First-principles data

Formula; Symmetry; System; Method; Remark; Result
tetragonal Ag₅Cu₄; No. 139; Ni_Cu (8-fold site), 6.25% Ni doping; r2SCAN; -; electronic DOS in a window of about ±0.4 eV centered on the Fermi energy 0.318 states/eV per atom
cubic Nb₃Au; No. 223; W_Nb, substituted fraction x = 1/24; AM05; -; electronic DOS in a window of about ±0.4 eV centered on the Fermi energy 1.176 states/eV per atom
tetragonal Tl₂CuNiF₆; No. 123; Pb_Tl, substituted fraction x = 1/6; r2SCAN; not the ground state; "electronic DOS in a window of about ±0.4 eV centered on the Fermi energy 0.079 states/eV per atom; spin polarization near E_F -99.36 %; net spin magnetization integrated over the cell 8 Bohr magnetons; maximum atom-resolved spin moment 1.762 Bohr magnetons"
tetragonal Ni₄ZnAl₃; No. 123; Cd_Al (site 1 of 2), substituted fraction x = 1/12; HSE06; -; electronic DOS in a window of about ±0.4 eV centered on the Fermi energy 0.341 states/eV per atom